Simulation summary

crystal  symmetry  system  method  remark  result
SiO2 on Si(001) (model 2)  -  Si dangling bond (backed by three Si, a model of the Pb1 centre) near the interface, 1.1 Å into the Si from interface 2, total charge +1, reaction: Si-H + H in a bond of the channel → bare Si + H2  r2SCAN  one path at one site in one model; only H's modes are counted; the same calculation in HSE06 missed its lab check  zero-point correction to the forward barrier (with hydrogen) -0.068 eV; zero-point correction to the forward barrier (with deuterium) -0.048 eV; zero-point correction to the reverse barrier (with hydrogen) -0.022 eV; zero-point correction to the reverse barrier (with deuterium) -0.016 eV; zero-point correction to the reaction energy (with hydrogen) -0.046 eV; zero-point correction to the reaction energy (with deuterium) -0.033 eV
Cu self-diffusion along the Σ11 (332)[1-10] symmetric tilt grain boundary in fcc Cu  -  -  RPBE  the same calculation in r2SCAN missed its lab check  migration barrier of the Cu vacancy (along [1-10]) 0.46 eV; migration barrier of the Cu vacancy (along [11-3]) 0.71 eV; migration barrier of the Cu self-interstitial (along [1-10]) 0.34 eV; migration barrier of the Cu self-interstitial (along [11-3]) 1.08 eV
Si(001)-(2×1) with all other surface sites capped by H  -  reaction SiH3* + H* → SiH2* + H2(g) (elimination from an adsorbed fragment; the group's H leaves with the other site's H, and its Si atom bonds to that site) at neighbouring atoms of two dimers in one row (Ge-SiH3 and Ge-H), 2.36 nm² cell  r²SCAN+rVV10  not checked against measurements  reaction energy (to the separated products) 1.06 eV; reaction energy (to the adsorbed products, before desorption) 1.01 eV; desorption energy of the gaseous product 0.04 eV
(001)-oriented polar orthorhombic Hf0.5Zr0.5O2 (space group Pca2_1) between short-circuited (110)-oriented molybdenum electrodes  -  8 cation planes thick, ordered alloy, bcc Mo strained to fit the film, abrupt single-domain model, polarization counted from cubic fluorite, with Nb in place of all the outermost cations and 1/2 O added for each outermost cation at its top interface  TASK on r²SCAN+rVV10 geometries  not checked against measurements; such voltages were far off in lab checks, mostly with the wrong sign  built-in voltage (top electron barrier minus bottom, at zero displacement field) 0.38 V
α-quartz SiO2  P3221  C on O's site next to N on O's site, charge +1, atom: Si with 3 O at 1.60 to 1.62 Å and 1 N at 1.89 Å, 1.9 Å from the defect  PBEsol ΔSCF on r²SCAN geometries  such values missed their lab check; the frozen core may make Si's shifts 10 to 20% too large  core-level Si 2p binding-energy shift (relative to the perfect crystal) 1.29 eV
aqueous half-reaction [CrOF4(OH)]⁻ + 3 H⁺ + 3 e⁻ ⇌ [CrF4(H2O)2]⁻  -  -  r²SCAN-D4/SMD//B3LYP-D4 with 12 explicit outer waters  the method's mean absolute error on like measurements is 0.30 V; a relaxation didn't converge; a species often fell apart among outer waters  standard reduction potential vs SHE 1.77 V
amorphous Si3N4 with 4.3 NH2 and 4.3 NH per nm²  -  reaction N-H* + Ru(tmm)(CO)3 → N-Ru(CO)3(tmm·H)* (Ru(tmm)(CO)3 = tricarbonyl(trimethylenemethane)ruthenium) at a full inhibitor layer of 2,2,6,6-tetramethyl-3,5-heptanedione (enol) (bound by Hthd + NH2* → C11H19O2* + NH3; 1.7 per nm²), 1.16 nm² cell  r²SCAN+rVV10  not checked against measurements; from a constrained structure, not a true saddle; its edge-sharing tetrahedra may be unusually reactive; one patch of a glass that a learned potential made; the slab has a lower form  transition-state energy (relative to the separated reactants) 3.82 eV; activation barrier (from the adsorbed state) 4.35 eV; shift of the transition-state energy by the inhibitor (inhibited less uninhibited surface, each at its best site) 3.45 eV
GaN (gallium nitride)  -  Au_Ga, net spin 3 μB at charge +1 and 2 μB at charge 0  HISS  such values missed their lab check  vertical emission energy if radiative (electron capture at charge +1) 2.50 eV; vertical photoionization energy (electron release from charge 0) 3.44 eV; vertical emission energy if radiative (hole capture at charge 0) 0.62 eV; vertical photoionization energy (hole release from charge +1) 1.56 eV
a-InGaZnO4 obtained at a quenching rate of 270 K ps⁻¹  -  O atom (bonded to 2 In, 1 Ga and 1 Zn; 3.72 Å from the defect) at interstitial H (charge +1; as a hydroxyl; nearest metals Zn at 2.4 Å, Zn at 2.6 Å, In at 2.7 Å, Ga at 3.0 Å and In at 3.0 Å)  LAK on r²SCAN geometries  such values missed their lab check; a learned potential made the glass; includes a lasting rearrangement of the glass  quadrupole coupling C_Q of ¹⁷O 1.79 MHz
aqueous-phase reaction of SiF3-OH with water that breaks the Si–O bond  -  3 further explicit waters, in pure water, associative path  r²SCAN-D4/SMD//B3LYP-D4  this method missed its lab check  Gibbs energy barrier at 25 °C (largest rise from the reactants or any minimum reached first) 16.8 kJ/mol; log10 of the Eyring rate per bond in s⁻¹ (25 °C, in pure water) 9.8
thermal ALD of ruthenium films on Ru(0001) from RuH2(PF3)4, with HCHO as the second reactant  -  doses: 10 Pa for 2 s then 100 Pa for 10 s, with 5 s purges  a mean-field microkinetic model on optB88-vdW//rev-vdW-DF2 (worse than guessing on published processes)  this model missed its lab check; no growth of Ru, with solid C favoured; that may be false, as this functional puts deposition too far uphill  net Ru growth per cycle (300 °C) 0.00 atoms/nm²; net Ru growth per cycle (400 °C) 0.00 atoms/nm²
a-In–Ga–Zn–O with cation ratio In:Ga:Zn = 3:1:1  -  H atom (neighbours Zn at 1.67 Å (which has 4 O), In at 1.94 Å (5 O); nearest O at 2.76 and 2.77 Å) at interstitial H (charge -1; as H on metal; nearest metals Zn at 1.7 Å, In at 1.9 Å, In at 3.0 Å, In at 3.3 Å and Ga at 3.4 Å)  r2SCAN  such values missed their lab check, which had only other elements; a learned potential made the glass; usually not the lowest form at this charge  quadrupole coupling C_Q of ²H 0.063 MHz; field-gradient asymmetry η 0.27
N2H4* → 2 NH2* on Hf/N-terminated HfN(100)  -  -  rev-vdW-DF2  not checked against measurements; the program warned about an electronic state  reaction energy (each species adsorbed separately) -2.72 eV
N dopant at the O site of amorphous In-Zn-O with cation ratio In:Zn = 5:1  -  mean over sites, Fermi level at the conduction band minimum, against ½N2 and ½O2  HSE06 (relaxed in HSE06)  a learned potential made the glass; not checked against measurements, and a related check on crystals missed  formation energy (charge +1) 4.76 eV; formation energy (charge 0) 4.68 eV; formation energy (charge -1) 4.46 eV
trimethyl(pyrrolidino)silane adsorbed on bare α-MoO3(010)  -  coverage 0.77 per nm², intact  RPBE-D3//r²SCAN+rVV10  not checked against measurements; the gap nearly closes, so it's sensitive to the cell and method; at best metastable, as a reacted form is lower in r2SCAN+rVV10  adsorption energy (negative if bound) -0.87 eV
TaN (tantalum nitride)  P-6m2, No. 187  Ru_Ta  optB86b-vdW on r²SCAN geometries  not checked against measurements  solution energy (against bulk Ru and bulk Ta) 3.81 eV
otherwise H-covered Si(110)  -  reaction SiH2CH3* → SiH* + CH4(g) (elimination from an adsorbed fragment; the group's CH3 leaves with one of its own H atoms) at two bonded surface atoms (Si-SiH2CH3 and Si-H), 1.25 nm² cell  r²SCAN+rVV10  not checked against measurements  reaction energy (to the separated products) 1.94 eV; reaction energy (to the adsorbed products, before desorption) 1.80 eV; desorption energy of the gaseous product 0.14 eV
clean α-Al2O3(0001) surface  -  O atom (bonded to C and Si, and to Al of the surface) of intact adsorbed SiMe3(OMe), coverage 0.73 per nm²  PBEsol ΔSCF on r²SCAN+rVV10 geometries  its lab check passed, but had no case like this; at best metastable, as a reacted form is lower  core-level O 1s binding energy (from the vacuum level of the adsorbate-free surface, calibrated to one measured line) 538.91 eV; core-level O 1s binding-energy shift (relative to the substrate's own line) 3.45 eV
third intermediate in the aqueous cleavage of the Nb-N bond of NbO(OH)2-NHNbO(OH)2 (a cluster model of the oxidised surface of a nitride of Nb) by H3PO4  -  3 further explicit waters, etchant at 1 mol/L, a path on which the metal first binds the new group; at this point: with the bond whole and a new group other than water on the metal  B3LYP-D4/C-PCM  -  Nb-N distance (bond to the leaving group) 2.472 Å
gas-phase dissociative electron attachment e⁻ + AsH2(SMe) → AsH2 + SMe⁻  -  -  PBE0-D3(BJ)//ωB97X-D3(BJ)  not checked against measurements  thermochemical threshold energy at 0 K 0.75 eV
N_O point defect in suspended monolayer BiOCl  -  -  rev-vdW-DF2  not checked against measurements  formation energy when neutral (from N2 gas and O2 gas) 4.92 eV
V4P3  Cmcm, No. 63  -  rev-vdW-DF2  not checked against measurements  energy of formation (from solid V and black phosphorus) -0.9 eV/atom
atomic N adsorbed on Ir(111) precovered with 3.9 NH per nm²  -  1.03 nm² cell  rev-vdW-DF2  the layer rearranges into a lower form than its reference; the search may have missed a lower arrangement of the layer  shortest bond from adsorbate N to surface Ir 1.95 Å
Ge vacancy near the interface of coherently strained Si0.75Ge0.25 on a Si(001) substrate  -  0.7 Å into the Si0.75Ge0.25 from interface 1, at a site bonded to 4 Si, Fermi level at the VBM of Si0.75Ge0.25, against Ge  r2SCAN  one site in one model; the defect moves or rebonds away from this site; not checked against measurements  formation energy (charge -1) 3.69 eV